Calculated properties

Calculations on a neutral nitrogen monovacancy (VN) (next to 2 Al) in In2Al3N5 (C2) (30-atom cell, chemical potentials of the pure elements) with HSE06 hybrid DFT (remark: doubtful: it includes the strain energy of another functional's geometry) yield a defect formation energy of 3.67 eV. Calculations on substitutional niobium on the tungsten site (NbW) (next to 2 Ge and 8 Si) in WMoGeSi3 (P4/mmm) (sublattice concentration 1/8) with DFT (PBEsol) yield a substitution energy of -0.67 eV. With r2SCAN meta-GGA, we obtain for substitutional oxygen on the sulfur site (OS) in In2S2Te (I41md) (sublattice concentration 1/12) a lattice constant a of 7.590 Å, a lattice constant c of 10.90 Å, a mean distance from the doped site to its 3 nearest neighbours of 2.110 Å and a change in volume per atom of -2.614 %. With HSE06 hybrid DFT, we obtain for the (11-20) surface of Co2Ag3Cu (P3m1) (4.0 Å film) (remark: doubtful: it includes the strain energy of another functional's geometry) a surface energy of 0.91 J/m².